DFT results

| Compound | Space group | Theory | Enthalpy of formation [eV/atom] |
|---|---|---|---|
| NbPd3In2 | P4/mmm | r²SCAN | -0.43 |
| Cu2P3O9 | Cmcm | r²SCAN | -1.84 |
| K3Th2NpN6 | C2/m | r²SCAN | -1.10 |
| Ag3Ni3TeO8 | C2/m | r2SCAN+U | -0.91 |
| La8Sn5P | I-4 | r²SCAN | -1.00 |
| CaSnGeO5 | C2/c | r²SCAN | -2.30 |
| ZrFeIrAl | F-43m | r²SCAN | -0.65 |
| Fe2NiB2 | Cmmm | r²SCAN | -0.16 |
| Ac2Ti2O7 | Cmc21 | r²SCAN | -3.64 |
| Ba6Sr8Ca | R-3 | r²SCAN | 0.01 |
| YNi4P2 | R-3m | r²SCAN | -0.79 |
| CsCaUI6 | P-31c | r2SCAN+U | -1.60 |
| Ag2AlCr2S6 | C2/m | r²SCAN | -0.76 |
| Cs6AgO2 | C2/m | r2SCAN+rVV10 | -0.73 |
| C7H4N2O2S2 | P21/c | r2SCAN+rVV10 | -0.03 |
| Li3Pm2SmS6 | C2/m | r²SCAN | -2.07 |